Compound & Space group & Case & Theory & Result \\
\hline
BiTaK$_2$O$_6$ & Fm$\bar{3}$m & - & DFT-PBEsol & shear modulus (Hill average) 101.4 GPa; Young's modulus (Hill average) 248.9 GPa; elastic constant C11 348.3 GPa; elastic constant C12 54.02 GPa; elastic constant C44 78.71 GPa \\
In2GaAl3P6 & P3m1 & - & PET-OMat-S (machine-learned potential) & shear modulus (Hill average) 39.83 GPa; Young's modulus (Hill average) 100.8 GPa; elastic constant C11 127.2 GPa; elastic constant C12 48.60 GPa; elastic constant C13 36.14 GPa; elastic constant C33 150.1 GPa \\
AgLiCSe$_3$ & Cc & - & MACE-MPA-0 (machine-learned potential) & shear modulus (Hill average) 8.44 GPa; Young's modulus (Hill average) 22.79 GPa \\
MgCdSSe & Pmm2 & - & MACE-MPA-0 (machine-learned potential) & shear modulus (Hill average) 15.81 GPa; Young's modulus (Hill average) 42.67 GPa; Poisson's ratio (Hill average) 0.349; longitudinal speed of sound in a polycrystal 4.206 km/s; transverse speed of sound in a polycrystal 2.025 km/s; elastic Debye temperature 226.8 K \\
MoCr$_3$N$_2$ & Imm2 & - & MACE-MPA-0 (machine-learned potential) & shear modulus (Hill average) 81.68 GPa; Young's modulus (Hill average) 215.6 GPa; Poisson's ratio (Hill average) 0.320; longitudinal speed of sound in a polycrystal 6.400 km/s; transverse speed of sound in a polycrystal 3.294 km/s; elastic Debye temperature 504.9 K \\
CuMnVTi & P4mm & - & PET-OMat-S (machine-learned potential) & shear modulus (Hill average) 45.23 GPa; Young's modulus (Hill average) 123.8 GPa; elastic constant C11 259.7 GPa; elastic constant C12 105.5 GPa; elastic constant C13 138.9 GPa; elastic constant C33 163.6 GPa \\
ZnCd$_2$MgS$_4$ & I$\bar{4}$ & - & PET-OMAD-S+D3(BJ) (machine-learned potential) & shear modulus (Hill average) 19.21 GPa; Young's modulus (Hill average) 52.61 GPa; elastic constant C11 81.52 GPa; elastic constant C12 60.37 GPa; elastic constant C13 59.92 GPa; elastic constant C33 81.80 GPa \\
Co$_4$NbTi & R$\bar{3}$m & - & PET-OMat-S (machine-learned potential) & shear modulus (Hill average) 103.0 GPa; Young's modulus (Hill average) 262.5 GPa; elastic constant C11 339.7 GPa; elastic constant C12 124.6 GPa; elastic constant C13 116.3 GPa; elastic constant C33 350.0 GPa \\
Ca2AlNbO6 & P4/mmm & - & MACE-MPA-0 (machine-learned potential) & shear modulus (Hill average) 92.66 GPa; Young's modulus (Hill average) 237.3 GPa; elastic constant C11 358.5 GPa; elastic constant C12 100.2 GPa; elastic constant C13 103.6 GPa; elastic constant C33 294.4 GPa \\
BaSrRu2O6 & P4/mmm & - & SevenNet-0 (machine-learned potential) & shear modulus (Hill average) 51.86 GPa; Young's modulus (Hill average) 138.7 GPa; elastic constant C11 191.8 GPa; elastic constant C12 118.5 GPa; elastic constant C13 113.8 GPa; elastic constant C33 199.3 GPa \\
MoW$_2$N$_3$ & Imm2 & - & SevenNet-0 (machine-learned potential) & shear modulus (Hill average) 97.39 GPa; Young's modulus (Hill average) 267.7 GPa; Poisson's ratio (Hill average) 0.374; longitudinal speed of sound in a polycrystal 6.000 km/s; transverse speed of sound in a polycrystal 2.689 km/s; elastic Debye temperature 413.8 K \\
Al$_2$RhLi & Fm$\bar{3}$m & lattice fixed to that of LiRhGa$_2$ & PET-OMAD-S (machine-learned potential) & shear modulus (Hill average) 55.18 GPa; Young's modulus (Hill average) 142.6 GPa; elastic constant C11 146.0 GPa; elastic constant C12 98.78 GPa; elastic constant C44 96.28 GPa; Poisson's ratio (Hill average) 0.292 \\